Calculated properties

| Compound | Space group | System | Method | Remark | Result |
|---|---|---|---|---|---|
| ordered Sc₀.₇₅Al₀.₂₅N | P4/mmm, #123 | - | PBE+D3(BJ)-ATM | - | single-crystal elastic constant C44 179.4 GPa; ν (Hill average) 0.190; speed of sound (longitudinal, polycrystalline) 10.10 km/s; v_t (polycrystal) 6.249 km/s; Debye temperature derived from elastic moduli 933.5 K |
| hexagonal Ag₂O | - | under biaxial strain of +4.5% in the (0001) plane | DFT (PBEsol) | - | frequency of the lowest Γ-point optical mode (negative values denote imaginary frequencies) 136.4 cm^-1 |
| NbRu2Al | P4/mmm | -1.2% uniaxial strain along [100] | MACE-MPA-0 (machine-learned potential) | - | strain-induced change in total energy 2.287 meV atom⁻¹; stress along the uniaxial loading direction (positive for tension) -4.149 GPa |
| Co3 Cu2 Ni3 | P4̄m2, #115 | - | PET-OMat-S (machine-learned potential) | - | enthalpy of formation 0.10 eV atom⁻¹ |
| Al2 B1 Ga1 N4 | Pmm2, #25 | P = 8 GPa | optB88-vdW | - | calculated bandgap energy 1.92 eV |
| Ni3 Pd1 | C2/m, #12 | uniaxially strained by +2.4% along [001], zero transverse strain | revPBE | - | near-Fermi-level density of states (DOS, window half-width ≈ 0.2 eV) 1.717 states/eV per atom; spin polarization ratio near the Fermi energy -80.80 %; maximum site-projected spin moment 0.753 μB |
| 4H-GeC | - | under biaxial strain of +2% in the (0001) plane | LDA+SOC | - | hole effective mass (harmonic mean over directions) 0.397 m_e |
| ordered Cd₀.₂₅Mg₀.₂₅Zn₀.₅Te | Pmm2, #25 | uniaxially strained by +4.5% along [010], zero transverse strain | DFT (PBE) | - | average distance from each atom to its closest neighbor 2.763 angstrom; distance from cadmium to the closest atom in its first coordination shell 2.871 angstrom; maximum first-shell bond length around cadmium 2.897 angstrom |
| ordered Si₀.₅Ge₀.₅ | Pmma, #51 | - | HSE06 hybrid DFT | - | calculated lowest direct bandgap 1.182 eV |
| Dy3 Fe1 Ga1 Se7 | P6₃, #173 | - | DFT (PBE) | - | enthalpy of formation -1.56 eV atom⁻¹ |
| O6 Re1 W1 | - | two-dimensional (2D) nanosheet | DFT (PBEsol) | - | thickness t measured between outermost atomic centres 6.273 angstrom; a 3.743 angstrom; b 3.768 angstrom |
| InGaAl2Se6 | Cm | - | DFT (PBE) | doubtful: it includes the strain energy of another functional's geometry | enthalpy of formation -0.62 eV atom⁻¹ |
| Sc1 Sn2 V1 | Pmn2₁, #31 | in the ferromagnetic phase | DFT (PBEsol) | - | enthalpy of formation -0.17 eV atom⁻¹ |
| S1 Se1 Zr1 | P3m1, #156 | - | rev-vdW-DF2 | - | D_calc 4.709 g/cm3; average distance from each atom to its closest neighbor 2.608 angstrom; a 3.709 angstrom; lattice parameter c 5.986 angstrom; average Zr-site bond length (6 nearest neighbors) 2.632 angstrom |
| Ge1 O6 Si1 Zr1 | P2, #3 | P = 10 GPa | HSE06@PBE | - | calculated lowest direct bandgap 6.599 eV |
| Ca1 F6 Li1 V1 | P3̄1c, #163 | lattice fixed to that of LiCaInF₆ | DFT (PBE) | - | magnetic moment per atom 0.22 Bohr magnetons per atom |
| O4 Pb1 Sn2 Zn1 | I4mm, #107 | - | DFT (PBEsol) | - | calculated lowest direct bandgap 1.663 eV |
| Ge1 Pt7 Si1 | P3m1, #156 | - | PW91 | - | near-Fermi-level density of states (DOS, window half-width ≈ 0.2 eV) 0.490 states/eV per atom |
| SrGaAl2Si | P-3m1 | +2% uniaxial strain along [1-100], other dimensions held | RPBE | - | near-Fermi-level density of states (DOS, window half-width ≈ 0.2 eV) 0.327 states/eV per atom |
| CsK2 | P63/mmc | -3% biaxial strain in the (0001) plane | DFT (PBEsol) | - | cell volume per atom 67.6 A^3/atom |
| Hf1 S1 Se1 | R3m, #160 | [11̄00] axis strained uniaxially by -1% | DFT (PBE) | doubtful: the gap is so narrow that the bands may be inverted | hole effective mass (harmonic mean over directions) 0.319 m_e |
| MnFeBr4 | - | sheet, +1% uniaxial strain in its plane, at right angles to a shortest lattice vector | MACE-MPA-0 (machine-learned potential) | - | strain-induced change in total energy 0.353 meV atom⁻¹; 2D uniaxial stress σ (positive in tension) 0.265 N/m |
| ordered MnGeSe₁.₅Te₀.₅ | Pm, #6 | [100] axis strained uniaxially by -1.6% | rev-vdW-DF2 | - | magnetic moment per atom 1.19 Bohr magnetons per atom |
| ordered K₀.₂₅Li₁.₇₅O | P4̄3m, #215 | - | DFT (PBE) | - | frequency of the lowest Γ-point optical mode (negative values denote imaginary frequencies) -133.6 cm^-1; mean electronic dielectric constant ε_∞ 3.118; mean long-wavelength refractive index 1.766; Δn (n_e − n_o) 0.000 |